Computed values

r2SCAN+U run on V3Ca2O8 (space group P6_3) finished: mean Bader charge (Ca) = 1.60 e, mean Bader charge (V) = 2.19 e, mean Bader charge (O) = -1.22 e
r2SCAN+rVV10 run on Na3Fr2Br5 (space group C2/m) finished: mean Bader charge (Fr) = 0.84 e, mean Bader charge (Na) = 0.88 e, mean Bader charge (Br) = -0.86 e
r2SCAN meta-GGA run on Ga3CaBa (space group Cmcm) finished: mean Bader charge (Ba) = 1.21 e, mean Bader charge (Ca) = 1.37 e, mean Bader charge (Ga) = -0.86 e
r2SCAN meta-GGA run on MgScY (space group Cmcm) finished: mean Bader charge (Y) = 0.59 e, mean Bader charge (Sc) = 0.23 e, mean Bader charge (Mg) = -0.82 e